Computed values

Sc5Bi4Te (I4/m) was studied in r2SCAN+SOC, where its density of states within about 0.2 eV of the Fermi level equals 0.330 states/eV per atom.

The (100) surface of MgSeO4 (I-4) (13.5 Å film) was studied in HSE06, where its ionization potential equals 9.78 eV.

Co substituting for Ni in NiRh2S4 (I41/amd) (1 in 4) was studied in LDA, where its density of states within about 0.4 eV of the Fermi level equals 0.573 states/eV per atom.

Within MGGAC, the (110) face of BaCa4Zn (P4/mmm) (10.8 Å film) is found to have a calculated band gap of 0.00 eV.

The (110) surface of ScNiSn (F-43m) (10.8 Å film) was studied in PBEsol, where its surface energy equals 1.42 J/m².

Within HSE06, Ti2Fe3As2 (R3m) is found to have a calculated widest gap near the Fermi level of 1.726 eV and a calculated gap between filled and empty levels of 1.726 eV.

A Pd substitutional on Ag (13-fold site) in Ag4CuIn (P4/mmm) (1 in 16) was studied in HSE06, where its substitution energy equals -0.56 eV.

Within r2SCAN+D3(BJ), neutral interstitial Cu in K2ZnTe2 (C2/c) (30-atom cell, from the pure elements) is found to have a formation energy of 2.40 eV.

A neutral K vacancy in KCNS (Pbcm) (32-atom cell) was studied in LDA (remark: doubtful), where its net spin moment of the cell equals 0.431 μB and its largest spin moment on one atom equals 0.052 μB.

A neutral Sr-site vacancy (14-fold site) in Sr3Ga8 (P-1) (44-atom cell) was studied in PBEsol, where its density of states within about 0.4 eV of the Fermi level equals 0.415 states/eV per atom.

Within GAM, the (100) face of YCuAs2 (I4/mmm) (5.8 Å film) is found to have a work function of 4.28 eV.

A neutral Nb-site vacancy in TiNbCAs (P6_3mc) (32-atom cell, from the pure elements) was studied in MS2 (remark: doubtful: it includes the strain energy of another functional's geometry), where its formation energy equals 4.76 eV.